Computed values

| crystal | functional | remark | density of the dielectric [g cm⁻³] | optical permittivity of the dielectric |
|---|---|---|---|---|
| 4H-SiC covered by a-ZrO1.45N0.36 | r²SCAN | a learned potential made the glass | 5.31 | 5.25 |
| amorphous Ti0.8Ta0.2O2.1 on GaN | r²SCAN | a learned potential made the glass | 4.24 | 4.57 |
| amorphous Ta0.7Sc0.3O1.6N0.4 on 4H-SiC | r²SCAN | a learned potential made the glass | 6.73 | 4.57 |
| amorphous Si0.7Er0.3O1.59N0.18 on GaN | r²SCAN | a learned potential made the glass | 4.23 | 2.75 |
| 4H-SiC covered by a-La0.5Sr0.5O0.76N0.33 | r²SCAN | a learned potential made the glass | 4.87 | 4.83 |
| 4H-SiC covered by a-Si0.6La0.4O1.31N0.33 | r²SCAN | a learned potential made the glass | 4.18 | 3.26 |
| 4H-SiC covered by a-Sc0.7Er0.3O1.5 | r²SCAN | a learned potential made the glass | 5.28 | 3.99 |
| 4H-SiC covered by a-Hf2Y2O7 | r²SCAN | a learned potential made the glass | 7.04 | 3.93 |
| amorphous Y0.6Al0.4O1.29N0.14 on GaN | r²SCAN | a learned potential made the glass | 4.24 | 3.58 |
| 4H-SiC covered by a-Sc0.6Ti0.4O1.24N0.31 | r²SCAN | a learned potential made the glass | 3.69 | 5.09 |
| amorphous Al0.7Ti0.3O1.65 on GaN | r²SCAN | a learned potential made the glass | 3.06 | 3.24 |
| amorphous Mg0.8Zr0.2O1.2 on GaN | r²SCAN | a learned potential made the glass | 3.57 | 3.26 |
| 4H-SiC covered by a-Ba0.5Nb0.5O1.27N0.32 | r²SCAN | a learned potential made the glass | 4.60 | 3.68 |
| amorphous Al0.7Sc0.3O1.5 on GaN | r²SCAN | a learned potential made the glass | 3.10 | 3.08 |
| GaN covered by a-Al0.9Ca0.1O1.45 | r²SCAN | a learned potential made the glass | 2.74 | 2.58 |
| amorphous Sc0.8Sn0.2O1.6 on 4H-SiC | r²SCAN | a learned potential made the glass | 4.16 | 3.98 |
| 4H-SiC covered by a-Ge0.7Zr0.3O2 | r²SCAN | a learned potential made the glass | 3.94 | 2.97 |
| GaN covered by a-Sm0.9Nb0.1O1.6 | r²SCAN | a learned potential made the glass | 6.79 | 4.02 |
| 4H-SiC covered by a-Hf0.8Zr0.2O1.22N0.52 | r²SCAN | a learned potential made the glass | 8.61 | 5.11 |
| GaN covered by a-Al0.9Nb0.1O1.6 | r²SCAN | a learned potential made the glass | 3.09 | 2.83 |
| amorphous Hf0.6La0.4O1.8 on GaN | r²SCAN | a learned potential made the glass | 7.77 | 4.11 |
| 4H-SiC covered by a-Zr0.9Si0.1O2 | r²SCAN | a learned potential made the glass | 4.92 | 4.24 |
| amorphous Ho0.7Si0.3O1.65 on GaN | r²SCAN | a learned potential made the glass | 6.82 | 3.33 |
| GaN covered by a-Al0.9La0.1O0.91N0.39 | r²SCAN | a learned potential made the glass | 3.36 | 3.31 |